PBE0-D3(BJ)//ωB97X-D3(BJ) run on gaseous CuFCl⁺, triplet, cation of: chlorofluorocopper (remark: the singlet is spin-contaminated, so the true gap is probably about twice this; a ground state's spin is unsure) finished: electronic energy of the singlet relative to the triplet = 0.04 eV
rev-vdW-DF2 run on substitutional Pt at a lattice site 2.2 Å below the stepped Rh(211) surface finished: height of Pt above the clean surface's top atoms = -2.23 Å, displacement of Pt from the lattice site = 0.01 Å, distance from Pt to the nearest Rh = 2.64 Å, Bader charge of Pt = -0.23 e, largest displacement of a host atom = 0.04 Å
DD-PBE0 run on N occupying the oxygen site in underdense a-InGaZnO₄ (ρ = 5.24 g cm⁻³), averaged across sites, EF at the CBM, relative to half the N₂ and half the O₂ energies (remark: a learned potential made the glass; not checked against measurements, and a related check on crystals missed) finished: formation energy (charge +1) = 6.51 eV, formation energy (charge -1) = 3.31 eV
B2GP-PLYP-D3(BJ)//ωB97X-D3(BJ) run on vapor-phase elimination of atomic H from CuH₂ to give CuH (remark: not checked against measurements; the double hybrid and the other functionals disagree) finished: bond dissociation energy at 0 K = 0.59 eV